Simulation summary

Cu3Be2F13 in R-3 | r²SCAN | formation energy: -2.26 eV/atom
K3Fe2S4 (potassium iron sulfide) in P2_1/m, #11 | r²SCAN | magnetic moment: 0.00 μB/atom
Na2NiCl4 (sodium nickel chloride) in Cmmm, #65 | r²SCAN+U | formation energy: -1.62 eV/atom
Mg2InO2(BO3) in Pm, #6 | r²SCAN | density: 4.52 g/cm³ | energy above competing phases: 26 meV/atom | cohesive energy: 5.49 eV/atom